Computed values

crystal; space group; case; theory; remark; result
Zr4NO; I41md, No. 109; -; r2SCAN meta-GGA; -; near-Fermi-level density of states (DOS, window half-width ≈ 0.4 eV) 0.441 states/eV per atom
Pt5Se6Te4; P-3m1, No. 164; gallium replacing platinum (next to 3 Se and 3 Te), substitution level 1/20; r2SCAN+D3(BJ); -; ΔE_sub -0.1 eV
SrBF5; Amm2, No. 38; -; r2SCAN meta-GGA; -; electron effective mass m* 0.56 m₀
GeSnC3; Imm2; -; DFT (PBEsol); doubtful: it relaxed to a cell whose proportions differ from the given one's by over 8%; volume 12 Å³/atom
HgGeS; P3m1, No. 156; -; DFT (PBEsol); -; "single-crystal elastic constant C11 56.35 GPa; single-crystal elastic constant C12 16.25 GPa; single-crystal elastic constant C13 10.91 GPa; single-crystal elastic constant C33 18.82 GPa; single-crystal elastic constant C44 -1.87 GPa"
GaCuTi; P-62m, No. 189; -; HSE06 hybrid DFT; -; formation energy per atom -0.3 eV per atom
Sr3As2; P-3m1, No. 164; -; TASK; -; electron effective mass m* 0.43 m₀
RuCoAl2; P4/mmm; -; r2SCAN meta-GGA; -; "unit cell dimension a 4.095 Å; c lattice constant 2.949 Å; theoretical density 7.185 g/cm^3; mean nearest-neighbour distance 2.523 Å; average bond length from Co to its 8 closest atoms 2.523 Å"